Simulation summary

crystal  symmetry  method  average open-circuit voltage (OCV) for full lithium removal at the PBEsol+U+V level [V]
LiV(PO4)F  P-1  PBEsol+U+V (each end's U and V by linear response)  4.42